Simulation summary

Task: estimate the PBEsol result for GeLaPt in I4_1md, #109.
Answer: near-Fermi-level density of states (DOS, window half-width ≈ 0.2 eV) 0.638 states/eV per atom